Calculated properties

DFT-r2SCAN run on Pd6In2B [Fm-3m, cubic] finished: Bader volume averaged over Pd sites = 16.5 Å³, Bader volume averaged over In sites = 15.6 Å³, Bader volume averaged over B sites = 5.8 Å³
DFT-r2SCAN run on Nb5P4 [I4/m] finished: Bader volume averaged over Nb sites = 14.3 Å³, Bader volume averaged over P sites = 22.4 Å³
DFT-r2SCAN run on Ni3Sn2 [R-3m] finished: Bader volume averaged over Ni sites = 12.6 Å³, Bader volume averaged over Sn sites = 19.5 Å³
DFT-r2SCAN run on Sc6PdGe2 [P-62m, hexagonal] finished: Bader volume averaged over Sc sites = 13.6 Å³, Bader volume averaged over Pd sites = 37.1 Å³, Bader volume averaged over Ge sites = 34.2 Å³
DFT-r2SCAN run on La3RhGa3Si2 [P-62m, hexagonal] finished: Bader volume averaged over La sites = 22.1 Å³, Bader volume averaged over Rh sites = 22.1 Å³, Bader volume averaged over Ga sites = 19.1 Å³, Bader volume averaged over Si sites = 25.8 Å³
r²SCAN+rVV10 run on Mg6GaBi3 [Pbam, orthorhombic] finished: Bader volume averaged over Mg sites = 8.7 Å³, Bader volume averaged over Ga sites = 43.2 Å³, Bader volume averaged over Bi sites = 54.5 Å³
DFT-r2SCAN run on TaCoIr2 [P4/mmm, tetragonal] finished: Bader volume averaged over Ta sites = 11.5 Å³, Bader volume averaged over Co sites = 10.6 Å³, Bader volume averaged over Ir sites = 17.1 Å³
r²SCAN+rVV10 run on Fr3BAsP [Cc] finished: Bader volume averaged over Fr sites = 44.6 Å³, Bader volume averaged over B sites = 17.1 Å³, Bader volume averaged over As sites = 43.6 Å³, Bader volume averaged over P sites = 39.0 Å³
r²SCAN+rVV10 run on C22H16CuN10O6 [P-1] finished: Bader volume averaged over Cu sites = 10.1 Å³, Bader volume averaged over C sites = 10.0 Å³, Bader volume averaged over O sites = 16.1 Å³, Bader volume averaged over N sites = 10.6 Å³, Bader volume averaged over H sites = 5.7 Å³
DFT-r2SCAN run on Sc4Pt2Zn3 [P-3m1, trigonal] finished: Bader volume averaged over Sc sites = 11.4 Å³, Bader volume averaged over Pt sites = 29.5 Å³, Bader volume averaged over Zn sites = 19.4 Å³
DFT-r2SCAN run on RhZn4Ga [C2/c, monoclinic] finished: Bader volume averaged over Rh sites = 18.1 Å³, Bader volume averaged over Zn sites = 13.4 Å³, Bader volume averaged over Ga sites = 14.4 Å³
DFT-r2SCAN run on BaLa2Pt9 [R-3m, rhombohedral] finished: Bader volume averaged over Ba sites = 21.9 Å³, Bader volume averaged over La sites = 19.6 Å³, Bader volume averaged over Pt sites = 19.4 Å³